When Ca6Zn5Ge in Cmmm is calculated with DFT (r2SCAN), the plasma frequency ω_p is 4.12 eV, the root mean square (RMS) electron velocity on the Fermi surface is 5.90 ×10⁵ m/s, the electrical resistivity times electron MFP is 18.5 ×10⁻¹⁶ Ω m², the smallest principal plasma frequency is 3.69 eV, the plasma frequency along the direction where it is highest is 4.40 eV and the resistivity × MFP along the best axis is 16.2 ×10⁻¹⁶ Ω m².

We ran r²SCAN+rVV10 on Y5In2Te2 in Cmce and found that its plasma frequency ω_p is 1.46 eV, its root mean square (RMS) electron velocity on the Fermi surface is 2.40 ×10⁵ m/s, its electrical resistivity times electron MFP is 59.8 ×10⁻¹⁶ Ω m², its smallest principal plasma frequency is 1.32 eV, its plasma frequency along the direction where it is highest is 1.52 eV and its resistivity × MFP along the best axis is 52.1 ×10⁻¹⁶ Ω m².

When Zr2AuGa2 in P4/mbm is calculated with DFT (r2SCAN), the plasma frequency ω_p is 2.56 eV, the root mean square (RMS) electron velocity on the Fermi surface is 4.08 ×10⁵ m/s, the electrical resistivity times electron MFP is 31.4 ×10⁻¹⁶ Ω m², the smallest principal plasma frequency is 1.83 eV, the plasma frequency along the direction where it is highest is 3.59 eV and the resistivity × MFP along the best axis is 15.9 ×10⁻¹⁶ Ω m².

When YIrGe2 in Immm is calculated with DFT (r2SCAN), the plasma frequency ω_p is 3.24 eV, the root mean square (RMS) electron velocity on the Fermi surface is 5.21 ×10⁵ m/s, the electrical resistivity times electron MFP is 26.2 ×10⁻¹⁶ Ω m², the smallest principal plasma frequency is 2.30 eV, the plasma frequency along the direction where it is highest is 4.53 eV and the resistivity × MFP along the best axis is 13.4 ×10⁻¹⁶ Ω m².

When La2PtSe in P63/mmc is calculated with r²SCAN+rVV10, the plasma frequency ω_p is 1.56 eV, the root mean square (RMS) electron velocity on the Fermi surface is 3.28 ×10⁵ m/s, the electrical resistivity times electron MFP is 68.7 ×10⁻¹⁶ Ω m², the smallest principal plasma frequency is 0.78 eV, the plasma frequency along the direction where it is highest is 1.83 eV and the resistivity × MFP along the best axis is 50.3 ×10⁻¹⁶ Ω m².

We ran DFT (r2SCAN) on MnAlCr2Se6 in R3 and found that its plasma frequency ω_p is 0.73 eV, its root mean square (RMS) electron velocity on the Fermi surface is 1.20 ×10⁵ m/s, its electrical resistivity times electron MFP is 124 ×10⁻¹⁶ Ω m², its smallest principal plasma frequency is 0.65 eV, its plasma frequency along the direction where it is highest is 0.76 eV and its resistivity × MFP along the best axis is 114 ×10⁻¹⁶ Ω m².

When Sr2Ca2Pt3 in R-3m is calculated with DFT (r2SCAN), the plasma frequency ω_p is 2.26 eV, the root mean square (RMS) electron velocity on the Fermi surface is 4.09 ×10⁵ m/s, the electrical resistivity times electron MFP is 41.9 ×10⁻¹⁶ Ω m², the smallest principal plasma frequency is 2.23 eV, the plasma frequency along the direction where it is highest is 2.32 eV and the resistivity × MFP along the best axis is 40.9 ×10⁻¹⁶ Ω m².

When Mg2Pt4Zn3 in C2/m is calculated with DFT (r2SCAN), the plasma frequency ω_p is 5.92 eV, the root mean square (RMS) electron velocity on the Fermi surface is 8.58 ×10⁵ m/s, the electrical resistivity times electron MFP is 12.7 ×10⁻¹⁶ Ω m², the smallest principal plasma frequency is 4.62 eV, the plasma frequency along the direction where it is highest is 6.54 eV and the resistivity × MFP along the best axis is 10.8 ×10⁻¹⁶ Ω m².

We ran DFT (r2SCAN) on CrCo2Rh in I-4m2 and found that its plasma frequency ω_p is 4.92 eV, its root mean square (RMS) electron velocity on the Fermi surface is 4.00 ×10⁵ m/s, its electrical resistivity times electron MFP is 8.80 ×10⁻¹⁶ Ω m², its smallest principal plasma frequency is 4.58 eV, its plasma frequency along the direction where it is highest is 5.55 eV and its resistivity × MFP along the best axis is 7.22 ×10⁻¹⁶ Ω m².

When ZrNb3B4 in Pmm2 is calculated with DFT (r2SCAN), the plasma frequency ω_p is 3.60 eV, the root mean square (RMS) electron velocity on the Fermi surface is 4.92 ×10⁵ m/s, the electrical resistivity times electron MFP is 19.9 ×10⁻¹⁶ Ω m², the smallest principal plasma frequency is 2.80 eV, the plasma frequency along the direction where it is highest is 4.46 eV and the resistivity × MFP along the best axis is 13.7 ×10⁻¹⁶ Ω m².

We ran DFT (r2SCAN) on La4Pd3Zn in Pmm2 and found that its plasma frequency ω_p is 3.31 eV, its root mean square (RMS) electron velocity on the Fermi surface is 3.83 ×10⁵ m/s, its electrical resistivity times electron MFP is 18.3 ×10⁻¹⁶ Ω m², its smallest principal plasma frequency is 2.59 eV, its plasma frequency along the direction where it is highest is 3.92 eV and its resistivity × MFP along the best axis is 13.5 ×10⁻¹⁶ Ω m².

We ran DFT (r2SCAN) on SrLaMg6 in Amm2 and found that its plasma frequency ω_p is 3.19 eV, its root mean square (RMS) electron velocity on the Fermi surface is 3.47 ×10⁵ m/s, its electrical resistivity times electron MFP is 18.3 ×10⁻¹⁶ Ω m², its smallest principal plasma frequency is 3.08 eV, its plasma frequency along the direction where it is highest is 3.30 eV and its resistivity × MFP along the best axis is 17.1 ×10⁻¹⁶ Ω m².

We ran DFT (r2SCAN) on BaIr2B2 in I4/mmm and found that its plasma frequency ω_p is 3.24 eV, its root mean square (RMS) electron velocity on the Fermi surface is 5.60 ×10⁵ m/s, its electrical resistivity times electron MFP is 27.4 ×10⁻¹⁶ Ω m², its smallest principal plasma frequency is 2.60 eV, its plasma frequency along the direction where it is highest is 3.51 eV and its resistivity × MFP along the best axis is 23.4 ×10⁻¹⁶ Ω m².

When BaNi3Si2 in C2/m is calculated with DFT (r2SCAN), the plasma frequency ω_p is 3.00 eV, the root mean square (RMS) electron velocity on the Fermi surface is 3.09 ×10⁵ m/s, the electrical resistivity times electron MFP is 18.5 ×10⁻¹⁶ Ω m², the smallest principal plasma frequency is 1.94 eV, the plasma frequency along the direction where it is highest is 3.80 eV and the resistivity × MFP along the best axis is 13.0 ×10⁻¹⁶ Ω m².

We ran DFT (r2SCAN) on CoPtGa2 in P4/mmm and found that its plasma frequency ω_p is 6.14 eV, its root mean square (RMS) electron velocity on the Fermi surface is 7.75 ×10⁵ m/s, its electrical resistivity times electron MFP is 10.5 ×10⁻¹⁶ Ω m², its smallest principal plasma frequency is 5.53 eV, its plasma frequency along the direction where it is highest is 6.42 eV and its resistivity × MFP along the best axis is 9.55 ×10⁻¹⁶ Ω m².

We ran DFT (r2SCAN) on Y4SnAsS2 in Imma and found that its plasma frequency ω_p is 3.56 eV, its root mean square (RMS) electron velocity on the Fermi surface is 6.56 ×10⁵ m/s, its electrical resistivity times electron MFP is 25.8 ×10⁻¹⁶ Ω m², its smallest principal plasma frequency is 3.53 eV, its plasma frequency along the direction where it is highest is 3.60 eV and its resistivity × MFP along the best axis is 25.3 ×10⁻¹⁶ Ω m².